Relaxed structures from a DFT study of interstitial O near the interface of amorphous HfO2 on amorphous InGaZnO4

They can include metastable forms and reference structures, such as a clean host or a free molecule. Learned potentials proposed many of the starting structures, and made any amorphous part.

A periodic cell (Ga20Hf40In20O161Zn20), relaxed in r2SCAN:
261
Lattice="11 0 0 0 11 0 0 0 26.3517" pbc="T T T"
O 7.983 1.005 0.028
O 6.082 8.373 0.116
In 1.736 9.369 0.192
O 4.28 5.836 0.413
O 5.285 0 0.495
Ga 0.747 4.312 0.73
O 3.428 8.327 0.691
O 10.335 5.593 0.917
In 9.63 2.014 0.952
O 0.23 7.944 1.105
Zn 5.218 1.863 1.192
Zn 6.992 7.511 1.63
O 7.659 9.741 1.57
O 7.18 5.43 1.684
In 1.887 1.018 1.941
In 9.724 9.516 1.874
In 4.831 9.551 1.862
O 0.76 10.271 1.855
O 0.68 2.78 1.96
O 1.799 5.308 2
Zn 7.308 0.562 2.071
In 3.6 6.621 2.226
O 3.632 2.123 2.296
Ga 8.97 5.49 2.293
O 8.799 7.442 2.347
O 6.673 2.393 2.385
Ga 0.63 6.742 2.466
O 9.283 0.784 2.675
O 9.218 3.643 2.693
Zn 6.16 4.191 2.817
O 5.357 7.734 2.801
Zn 2.946 3.794 2.888
O 3.198 10.412 2.891
O 1.965 7.786 3.151
O 4.509 4.882 3.445
O 5.843 10.862 3.417
Ga 1.589 9.579 3.598
O 10.46 5.914 3.669
Zn 4.192 0.876 3.812
In 0.103 3.828 3.807
Zn 8.126 2.455 3.892
O 10.38 9.268 3.946
O 1.221 0.611 4.116
O 7.674 5.974 4.535
In 9.137 7.594 4.544
In 10.193 0.362 4.622
O 1.997 3.972 4.591
In 5.793 7.174 4.767
Ga 6.837 10.373 4.856
O 3.671 6.802 4.958
O 7.3 8.646 4.995
O 6.755 3.249 5.074
O 8.167 0.676 5.239
O 10.2 2.621 5.218
O 3.719 1.722 5.456
O 2.051 9.411 5.457
In 3.649 4.788 5.559
Ga 7.261 4.8 5.895
In 2.001 0.608 6.12
Zn 5.415 2.158 6.103
Ga 2.996 7.991 6.14
O 5.967 0.079 6.339
O 5.638 5.597 6.324
O 9.917 7.518 6.497
O 10.953 10.734 6.519
O 4.758 8.458 6.715
Zn 0.394 8.791 6.793
Ga 10.624 3.052 6.962
Ga 7.728 0.974 7.097
O 0.07 4.765 7.441
O 8.335 4.888 7.398
O 1.825 7.423 7.423
Ga 4.868 10.128 7.483
O 0.985 1.918 7.629
O 3.279 4.483 7.584
Ga 9.756 6.095 7.602
O 6.455 2.235 7.729
Zn 5.553 6.952 7.737
O 3.132 10.705 7.721
O 9.18 2.163 7.776
Zn 1.74 5.6 8.107
O 8.45 10.587 8.075
In 10.388 0.39 8.461
O 7.196 7.257 8.693
O 0.586 9.536 8.847
In 7.791 3.465 8.933
O 5.742 10.4 9.053
Zn 2.022 2.269 9.175
Ga 4.196 4.522 9.27
O 4.503 6.429 9.261
O 10.252 6.68 9.337
In 7.554 9.181 9.265
Ga 2.368 9.986 9.273
Zn 5.497 1.379 9.447
O 3.93 2.664 9.557
O 6.09 4.468 10.014
O 3.64 8.892 10.001
O 2.39 5.386 10.112
Ga 10.888 8.336 10.085
O 2.15 0.46 10.297
O 7.168 1.957 10.288
O 10.083 0.936 10.423
Ga 3.145 7.131 10.542
O 9.03 3.967 10.576
In 6.32 6.585 10.563
O 9.263 9.039 10.609
Ga 9.627 5.692 10.784
O 1.338 2.747 10.955
O 1.39 7.905 11.074
O 6.48 8.761 11.094
Ga 4.913 9.831 11.107
O 5.06 0.659 11.315
In 8.298 0.639 11.366
Zn 0.644 0.617 11.569
In 3.391 1.829 11.581
Ga 1.7 4.403 11.644
O 8.176 6.428 11.621
Zn 6.734 3.323 11.709
O 10.998 5.216 11.906
O 4.532 6.74 11.877
O 3.495 3.912 12.136
In 9.853 3.224 12.438
In 8.571 8.442 12.557
O 0.27 9.95 12.558
O 4.218 9.407 12.784
O 7.92 2.164 12.885
Ga 4.45 5.227 12.889
Ga 1.053 8.331 12.964
O 8.05 10.495 13.029
O 6.175 4.526 13.137
O 10.774 1.559 13.199
O 2.644 1.007 13.331
O 2.008 6.697 13.446
O 10.385 7.484 13.351
Zn 5.509 8.249 13.49
O 1.183 3.921 13.583
Zn 7.755 5.78 13.694
O 7.204 7.611 13.839
O 9.386 4.6 13.972
Zn 10.275 10.717 13.956
Hf 0.22 5.724 14.12
Zn 3.28 10.317 14.162
Hf 1.433 2.126 14.46
Hf 7.416 0.974 14.62
O 4.25 5.526 14.715
O 1.842 8.865 14.734
O 5.649 2.268 15.063
Hf 2.978 7.145 15.269
O 4.699 8.226 15.321
Hf 5.663 4.245 15.394
O 8.968 10.889 15.382
O 0.674 0.327 15.508
O 8.429 2.368 15.698
O 7.339 5.206 15.653
O 6.083 10.846 15.721
O 2.881 2.629 15.835
O 1.641 5.659 15.827
O 0.093 2.813 15.914
O 10.188 6.028 15.895
O 3.352 10.736 16.066
Hf 9.18 4.279 16.183
Hf 4.516 1.279 16.52
Hf 10.003 1.177 16.556
Hf 1.301 9.751 16.715
Hf 5.819 9.063 16.775
O 7.495 8.071 16.906
O 2.385 7.87 17.134
O 10.789 8.279 17.11
O 5.375 4.306 17.328
Hf 0.583 6.431 17.433
Hf 1.758 3.377 17.462
O 10.874 4.358 17.637
O 10.472 10.622 17.807
O 8.293 4.638 17.944
O 5.072 7.433 17.912
O 5.839 1.496 18.032
Hf 6.726 6.128 18.132
Hf 9.023 8.78 18.11
O 9.315 2.006 18.264
O 3.459 2.307 18.256
O 2.235 10.287 18.355
O 2.1 5.163 18.546
O 5.092 9.952 18.527
O 7.941 10.427 18.541
O 1.015 2.002 18.634
Hf 3.533 8.531 19.02
Hf 5.2 3.246 19.147
O 8.106 7.207 19.17
Hf 9.812 3.803 19.285
O 10.581 6.153 19.3
Hf 9.653 0.446 19.615
Hf 6.295 0.283 19.74
Hf 2.542 0.878 19.68
O 5.826 5.324 19.689
O 1.656 7.798 19.69
O 9.961 8.945 19.949
O 6.842 2.549 20.135
O 4.548 1.318 20.369
Hf 1.374 5.786 20.363
O 8.622 4.813 20.517
O 0.494 0.192 20.591
O 2.992 9.972 20.622
O 9.697 2.219 20.7
O 0.401 4.064 20.725
O 4.251 7.629 20.655
O 4.138 3.876 20.781
O 8.101 0.18 20.911
Hf 9.238 6.723 20.882
Hf 0.766 9.159 21.02
O 2.243 2.027 21.382
O 5.965 9.956 21.449
Hf 4.654 5.769 21.576
Hf 7.516 3.58 21.718
O 0.138 7.032 21.735
O 7.867 7.84 21.829
Hf 0.342 2.272 21.871
O 2.529 5.967 21.986
Hf 4.104 2.391 22.318
O 6.482 5.237 22.274
Hf 4.156 9.294 22.283
Hf 7.865 9.779 22.374
O 10.098 9.518 22.536
O 2.053 8.734 22.597
O 6.184 2.409 22.825
O 8.925 5.657 22.848
O 4.046 0.302 22.865
O 8.808 2.86 23.122
O 5.058 7.468 23.089
O 4.149 4.329 23.217
O 0.583 0.824 23.431
Hf 1.463 7.012 23.416
O 0.405 3.418 23.53
Hf 7.226 6.739 23.559
O 8.586 0.114 23.943
O 7.317 8.744 24.121
O 3.162 2.179 24.263
Hf 9.637 4.41 24.297
Hf 10.428 10.382 24.334
Hf 7.424 1.869 24.45
O 6.2 0.166 24.491
O 3.948 9.37 24.542
O 0.064 6.016 24.59
O 2.902 6.429 24.684
Hf 4.198 0.387 24.888
O 5.843 5.937 24.878
O 0.616 8.613 24.873
Hf 1.173 2.063 24.983
Hf 3.763 4.556 25.146
O 8.465 6.335 25.277
Hf 4.571 7.526 25.321
O 8.019 3.639 25.354
O 5.553 2.24 25.504
Hf 7.286 9.983 25.814
O 10.867 0.722 25.921
O 10.591 3.296 25.922
Hf 10.141 7.256 25.869
O 9.316 9.232 25.903
O 2.108 3.757 25.971
O 2.454 0.443 26.161
O 5.237 3.518 26.225
Zn 6.87 4.944 26.195

A periodic cell (Ga20Hf40In20O161Zn20), relaxed in r2SCAN:
261
Lattice="11 0 0 0 11 0 0 0 26.3517" pbc="T T T"
O 7.857 1.036 0.03
O 6.042 8.343 0.109
In 1.755 9.317 0.216
O 5.222 0.028 0.403
O 4.703 5.323 0.528
Ga 0.933 4.372 0.713
O 3.431 8.164 0.692
In 9.515 2.194 0.867
O 10.335 5.653 0.888
Zn 5.317 1.973 1.014
O 0.167 8.042 1.071
O 7.611 9.77 1.515
O 7.227 5.464 1.74
Zn 7.008 7.54 1.65
O 1.791 5.562 1.847
In 4.889 9.552 1.798
In 9.7 9.619 1.842
O 0.756 10.337 1.787
In 1.908 1.057 1.882
O 0.825 2.873 1.951
O 4.433 4.979 1.954
Zn 7.312 0.605 2.092
O 3.741 2.002 2.196
O 6.711 2.464 2.345
Ga 9.009 5.513 2.289
Ga 0.513 6.794 2.387
O 8.821 7.5 2.356
In 3.437 6.818 2.476
O 9.303 0.83 2.571
O 9.3 3.651 2.615
O 5.366 7.746 2.822
O 3.193 10.329 2.801
Zn 6.139 4.275 2.864
Zn 3.312 3.607 3.103
O 1.768 7.849 3.24
O 5.871 10.839 3.366
Ga 1.514 9.668 3.58
O 10.441 5.913 3.652
Zn 4.182 0.773 3.774
Zn 8.178 2.551 3.824
In 0.217 3.863 3.751
O 10.373 9.352 3.907
O 1.249 0.622 4.063
O 4.918 3.882 4.339
O 2.109 4.184 4.469
In 9.186 7.631 4.535
In 10.212 0.439 4.579
O 7.691 5.988 4.559
O 3.739 6.73 4.77
In 5.883 7.229 4.808
Ga 6.882 10.396 4.821
O 7.37 8.68 4.987
O 8.219 0.657 5.175
O 10.37 2.64 5.18
O 3.732 1.552 5.447
O 7.268 3.108 5.41
O 2.065 9.43 5.42
In 3.673 4.807 5.726
Zn 5.439 2.365 5.827
Ga 7.299 4.84 5.951
Ga 3.009 7.968 5.967
In 1.993 0.61 6.122
O 5.999 0.121 6.269
O 5.687 5.694 6.387
O 9.954 7.554 6.491
O 10.973 10.758 6.486
O 4.753 8.479 6.579
Zn 0.452 8.81 6.773
Ga 10.64 3.089 6.945
Ga 7.674 1.122 6.986
O 1.886 7.373 7.278
O 0.086 4.801 7.427
Ga 4.86 10.187 7.368
O 8.325 4.998 7.493
O 0.976 1.94 7.643
Ga 9.781 6.137 7.606
O 9.166 2.233 7.727
O 6.341 2.289 7.713
O 3.242 4.483 7.684
O 3.122 10.692 7.705
Zn 5.513 7.054 7.77
O 8.388 10.713 8.029
Zn 1.725 5.642 8.158
In 10.346 0.421 8.407
O 7.166 7.354 8.696
O 0.597 9.532 8.814
In 7.752 3.482 8.905
O 5.679 10.398 8.987
Zn 2.007 2.299 9.188
In 7.53 9.282 9.222
Ga 4.197 4.546 9.339
O 4.486 6.466 9.286
O 10.281 6.699 9.347
Ga 2.373 10.011 9.262
Zn 5.478 1.395 9.381
O 3.909 2.691 9.603
O 3.617 8.908 10.027
O 6.075 4.514 10.053
Ga 10.879 8.376 10.081
O 2.381 5.423 10.161
O 2.144 0.478 10.297
O 7.145 1.98 10.269
O 10.074 0.942 10.388
O 8.979 3.987 10.591
In 6.327 6.645 10.55
Ga 3.136 7.161 10.584
O 9.249 9.078 10.579
Ga 9.615 5.705 10.774
O 1.318 2.766 10.976
O 1.366 7.925 11.09
O 6.488 8.823 11.091
Ga 4.9 9.857 11.095
O 5.065 0.674 11.282
In 8.285 0.671 11.339
Zn 0.624 0.633 11.545
In 3.395 1.837 11.581
O 8.174 6.462 11.615
Zn 6.757 3.366 11.691
Ga 1.689 4.416 11.673
O 10.97 5.22 11.919
O 4.546 6.769 11.907
O 3.489 3.925 12.161
In 9.84 3.246 12.437
In 8.55 8.469 12.523
O 0.264 9.972 12.562
O 4.209 9.43 12.778
O 7.908 2.18 12.883
Ga 4.468 5.233 12.888
Ga 1.027 8.344 12.967
O 8.09 10.528 13.021
O 10.752 1.571 13.193
O 6.193 4.544 13.161
O 2.64 1.024 13.335
O 1.988 6.7 13.447
O 10.362 7.501 13.366
Zn 5.491 8.252 13.466
O 1.159 3.933 13.601
Zn 7.757 5.82 13.72
O 7.199 7.646 13.838
Zn 10.22 10.734 13.927
O 9.362 4.612 13.993
Hf 0.195 5.74 14.128
Zn 3.262 10.323 14.149
Hf 1.405 2.125 14.452
Hf 7.408 0.984 14.614
O 4.244 5.515 14.72
O 1.827 8.86 14.741
O 5.641 2.264 15.045
Hf 2.97 7.129 15.259
O 4.688 8.216 15.308
Hf 5.671 4.243 15.378
O 8.948 10.893 15.395
O 0.652 0.324 15.519
O 8.411 2.369 15.719
O 7.329 5.233 15.704
O 6.074 10.834 15.704
O 2.857 2.621 15.832
O 1.63 5.655 15.833
O 0.07 2.804 15.923
O 10.182 6.025 15.92
O 3.338 10.731 16.055
Hf 9.181 4.273 16.196
Hf 4.503 1.27 16.494
Hf 9.989 1.163 16.572
Hf 1.284 9.736 16.695
Hf 5.82 9.043 16.75
O 7.5 8.054 16.92
O 2.386 7.85 17.132
O 10.791 8.262 17.133
O 5.36 4.267 17.312
Hf 1.749 3.357 17.461
Hf 0.592 6.414 17.452
O 10.871 4.342 17.65
O 10.452 10.603 17.827
O 5.072 7.399 17.887
O 5.831 1.458 18.012
O 8.297 4.614 17.969
Hf 6.743 6.111 18.109
Hf 9.026 8.752 18.132
O 3.451 2.273 18.242
O 9.316 1.994 18.3
O 2.233 10.249 18.336
O 5.086 9.909 18.511
O 1.008 1.965 18.625
O 2.099 5.143 18.554
O 7.943 10.402 18.56
Hf 3.525 8.486 18.982
Hf 5.207 3.211 19.108
O 8.105 7.174 19.183
Hf 9.812 3.801 19.306
O 10.578 6.107 19.33
Hf 9.638 0.437 19.632
Hf 2.527 0.835 19.642
Hf 6.291 0.239 19.724
O 5.836 5.285 19.671
O 1.646 7.757 19.682
O 9.963 8.872 19.98
O 6.826 2.493 20.132
O 4.534 1.259 20.344
Hf 1.377 5.755 20.382
O 0.475 0.157 20.596
O 8.628 4.792 20.562
O 4.25 7.585 20.632
O 2.963 9.915 20.603
O 4.124 3.831 20.723
O 0.424 4.017 20.718
O 9.655 2.214 20.767
O 8.086 0.162 20.92
Hf 9.252 6.715 20.91
Hf 0.776 9.104 21.041
O 2.243 1.981 21.346
O 5.957 9.918 21.424
Hf 4.67 5.703 21.526
Hf 7.516 3.518 21.71
O 0.164 7.007 21.768
Hf 0.358 2.222 21.859
O 7.864 7.823 21.856
O 2.55 5.92 21.999
Hf 4.107 2.312 22.24
Hf 4.153 9.231 22.218
O 6.493 5.195 22.269
Hf 7.865 9.782 22.397
O 2.077 8.658 22.601
O 10.053 9.531 22.559
O 3.996 0.224 22.817
O 6.136 2.392 22.823
O 8.941 5.677 22.884
O 4.151 4.266 23.131
O 5.048 7.395 23.078
O 8.672 2.91 23.259
O 0.608 0.808 23.432
O 0.363 3.388 23.507
Hf 7.22 6.712 23.538
Hf 1.546 6.934 23.474
O 8.514 0.105 23.984
O 7.21 8.735 24.111
O 3.24 2.155 24.23
Hf 9.663 4.414 24.344
Hf 10.392 10.413 24.353
O 6.13 0.243 24.481
O 3.946 9.293 24.514
Hf 7.269 1.973 24.563
O 0.071 6.023 24.591
Hf 4.14 0.299 24.84
O 2.97 6.306 24.796
O 5.792 5.805 24.89
O 0.618 8.625 24.871
Hf 1.169 2.078 24.99
Hf 4.031 4.186 25.073
Hf 4.566 7.479 25.235
O 8.422 6.344 25.28
O 5.51 2.821 25.607
O 8.188 3.609 25.618
Hf 10.122 7.285 25.848
Hf 7.244 10.012 25.775
O 10.759 0.844 25.882
O 10.744 3.399 25.931
O 9.274 9.255 25.865
O 2.276 3.674 25.969
O 2.387 0.394 26.067
Zn 6.946 4.981 26.247

A periodic cell (Ga20Hf40In20O161Zn20, charge -1, net moment 1 μB), relaxed in r2SCAN:
261
Lattice="11 0 0 0 11 0 0 0 26.3517" pbc="T T T"
O 7.824 1.012 0.066
O 2.575 1.134 0.065
O 6.071 8.377 0.105
In 1.685 9.192 0.232
O 4.415 5.686 0.421
O 5.121 0.064 0.453
O 3.465 8.273 0.639
Ga 0.88 4.359 0.702
In 9.48 2.167 0.84
O 10.374 5.587 0.926
Zn 5.133 1.999 0.986
O 0.181 7.951 1.141
O 7.622 9.766 1.537
Zn 6.989 7.517 1.592
O 7.177 5.432 1.662
In 4.835 9.576 1.833
In 9.709 9.6 1.83
O 0.808 10.295 1.832
Zn 7.246 0.595 2.038
O 1.866 5.408 1.964
In 1.873 1.103 2.058
O 0.818 2.942 2.051
In 3.657 6.611 2.147
O 3.705 2.206 2.347
O 6.606 2.431 2.321
Ga 8.976 5.509 2.255
O 8.779 7.445 2.329
Ga 0.655 6.768 2.492
O 9.252 0.875 2.636
O 9.21 3.669 2.667
Zn 6.11 4.211 2.776
O 5.356 7.757 2.783
Zn 2.912 3.837 2.915
O 3.229 10.452 2.911
O 2.004 7.832 3.117
O 5.867 10.873 3.409
O 4.516 4.939 3.479
Ga 1.632 9.607 3.577
O 10.469 5.949 3.675
Zn 4.268 0.948 3.776
Zn 8.082 2.463 3.799
In 0.079 3.87 3.821
O 10.322 9.315 3.911
O 1.206 0.628 4.123
O 7.67 5.976 4.531
In 9.114 7.619 4.511
In 10.169 0.395 4.592
O 1.978 4.047 4.625
In 5.778 7.145 4.732
Ga 6.834 10.367 4.858
O 3.667 6.834 5.002
O 7.268 8.633 5.008
O 6.78 3.225 5.08
O 8.162 0.666 5.241
O 10.212 2.636 5.223
O 3.719 1.73 5.453
O 2.034 9.428 5.458
In 3.643 4.817 5.576
Ga 7.266 4.792 5.879
In 2.002 0.624 6.115
Zn 5.414 2.167 6.099
Ga 2.994 8.027 6.17
O 5.966 0.088 6.342
O 5.642 5.586 6.33
O 9.91 7.535 6.474
O 10.944 10.761 6.504
O 4.746 8.481 6.759
Zn 0.378 8.817 6.769
Ga 10.631 3.07 6.96
Ga 7.73 0.989 7.085
O 0.066 4.784 7.449
O 8.334 4.902 7.39
O 1.809 7.455 7.443
Ga 4.868 10.154 7.495
O 0.988 1.934 7.634
O 3.268 4.499 7.602
Ga 9.75 6.116 7.586
O 6.454 2.244 7.733
Zn 5.566 6.962 7.723
O 3.128 10.729 7.726
O 9.182 2.18 7.773
Zn 1.735 5.625 8.109
O 8.446 10.609 8.082
In 10.387 0.41 8.451
O 7.204 7.271 8.689
O 0.581 9.561 8.846
In 7.795 3.478 8.927
O 5.74 10.421 9.069
Zn 2.028 2.287 9.176
Ga 4.199 4.54 9.271
O 4.512 6.448 9.258
O 10.248 6.697 9.328
In 7.554 9.195 9.264
Ga 2.363 10.001 9.272
Zn 5.503 1.402 9.454
O 3.934 2.68 9.566
O 6.096 4.48 10.008
O 3.639 8.911 10.004
O 2.4 5.404 10.12
Ga 10.888 8.351 10.075
O 2.154 0.474 10.303
O 7.18 1.97 10.292
O 10.09 0.947 10.421
Ga 3.153 7.147 10.539
O 9.036 3.978 10.572
In 6.327 6.596 10.557
O 9.265 9.051 10.609
Ga 9.633 5.703 10.775
O 1.338 2.768 10.953
O 1.39 7.917 11.067
O 6.482 8.77 11.091
Ga 4.92 9.85 11.1
O 5.065 0.679 11.324
In 8.31 0.648 11.37
Zn 0.648 0.617 11.569
In 3.39 1.842 11.586
Ga 1.706 4.42 11.647
O 8.182 6.439 11.616
Zn 6.752 3.328 11.71
O 0.003 5.231 11.9
O 4.541 6.75 11.876
O 3.494 3.921 12.148
In 9.874 3.228 12.43
In 8.579 8.449 12.558
O 0.269 9.95 12.557
O 4.226 9.418 12.777
O 7.939 2.169 12.889
Ga 4.461 5.235 12.887
Ga 1.058 8.331 12.959
O 8.043 10.497 13.026
O 6.184 4.53 13.127
O 10.781 1.556 13.193
O 2.638 1.01 13.328
O 2.015 6.696 13.432
O 10.389 7.49 13.355
Zn 5.516 8.26 13.485
O 1.172 3.918 13.581
Zn 7.759 5.782 13.699
O 7.211 7.615 13.837
O 9.392 4.6 13.966
Zn 10.297 10.719 13.97
Hf 0.223 5.729 14.121
Zn 3.288 10.321 14.158
Hf 1.431 2.127 14.469
Hf 7.424 0.965 14.623
O 4.26 5.523 14.713
O 1.848 8.862 14.726
O 5.655 2.254 15.048
Hf 2.987 7.143 15.262
O 4.707 8.224 15.313
Hf 5.667 4.231 15.393
O 8.98 10.885 15.383
O 0.678 0.322 15.515
O 7.344 5.192 15.646
O 8.427 2.355 15.719
O 6.098 10.827 15.714
O 2.88 2.633 15.835
O 1.642 5.664 15.808
O 0.081 2.799 15.912
O 10.191 6.022 15.893
O 3.358 10.739 16.055
Hf 9.193 4.267 16.177
Hf 4.527 1.271 16.52
Hf 10.005 1.162 16.58
Hf 1.306 9.74 16.72
Hf 5.844 9.039 16.776
O 7.527 8.065 16.921
O 2.398 7.859 17.125
O 10.802 8.268 17.118
O 5.376 4.248 17.317
Hf 0.594 6.418 17.435
Hf 1.771 3.361 17.477
O 10.886 4.347 17.631
O 10.488 10.607 17.819
O 8.306 4.622 17.933
O 5.091 7.393 17.885
O 5.847 1.448 18.026
Hf 6.749 6.108 18.149
Hf 9.049 8.758 18.152
O 9.327 1.982 18.298
O 3.465 2.276 18.254
O 2.263 10.268 18.34
O 2.114 5.159 18.531
O 5.119 9.9 18.529
O 1.016 1.983 18.633
O 7.969 10.409 18.571
Hf 3.547 8.499 19.012
Hf 5.218 3.194 19.144
O 8.108 7.187 19.197
Hf 9.825 3.788 19.284
O 10.582 6.156 19.287
Hf 9.68 0.426 19.656
Hf 2.545 0.836 19.689
O 5.838 5.276 19.674
O 1.661 7.785 19.677
Hf 6.322 0.234 19.769
O 9.984 8.947 19.979
O 6.842 2.465 20.152
O 4.551 1.248 20.356
Hf 1.401 5.793 20.364
O 8.615 4.771 20.508
O 0.526 0.159 20.585
O 4.265 7.58 20.634
O 2.993 9.917 20.617
O 0.411 4.075 20.674
O 9.677 2.23 20.758
O 4.158 3.811 20.76
O 8.133 0.165 20.946
Hf 9.27 6.667 20.901
Hf 0.805 9.127 21.064
O 2.252 2.003 21.368
O 6.013 9.909 21.444
Hf 4.686 5.698 21.577
Hf 7.565 3.491 21.726
O 0.166 7.012 21.74
Hf 0.369 2.312 21.881
O 7.949 7.819 21.856
O 2.556 5.921 21.972
O 6.541 5.162 22.244
Hf 4.123 2.317 22.301
Hf 4.218 9.212 22.256
Hf 7.968 9.769 22.425
O 2.089 8.661 22.623
O 10.119 9.558 22.584
O 4.029 0.216 22.828
O 8.987 5.608 22.838
O 6.164 2.396 22.853
O 5.142 7.326 23.034
O 4.179 4.293 23.178
O 8.704 2.861 23.271
O 0.41 0.943 23.406
O 0.415 3.488 23.495
Hf 7.269 6.68 23.52
Hf 1.502 6.928 23.471
O 8.539 0.055 24.062
O 7.284 8.709 24.114
O 3.221 2.136 24.193
Hf 9.7 4.386 24.348
O 4.149 9.229 24.431
Hf 10.52 10.395 24.415
O 6.088 0.278 24.559
Hf 7.281 1.937 24.571
O 0.098 5.944 24.649
O 2.979 6.37 24.684
O 0.524 8.445 24.845
Hf 4.016 0.228 24.867
O 5.91 5.802 24.854
Hf 1.211 2.039 25.019
Hf 4.005 4.35 25.144
O 1.922 10.654 25.073
O 8.479 6.273 25.243
Hf 4.637 7.412 25.266
O 8.245 3.532 25.649
O 5.537 3.031 25.721
Hf 7.268 10.001 25.762
O 10.754 3.331 25.938
O 2.231 3.8 25.919
Hf 10.12 7.222 25.876
O 9.32 9.234 25.938
O 10.74 0.817 25.969
Zn 6.866 4.798 26.215
